amorphous InGaO_x (In/Ga = 2/1), O atom (bonded to 2 In and 1 Ga at 1.82 to 2.35 Å), quenched sample no. 8, free of defects
functional: LAK on r2SCAN geometries
remark: such values missed their lab check; a learned potential made the glass
¹⁷O QCC (C_Q): -3.54 MHz